First-principles data

According to r2SCAN+U, CrPO4 (space group Pnma) has a distance between the nearest phosphorus and oxygen atoms of 1.51 Å and a distance between the nearest chromium and oxygen atoms of 1.92 Å.

According to r2SCAN, VW (space group P21/m) has a distance between the nearest vanadium and tungsten atoms of 2.60 Å.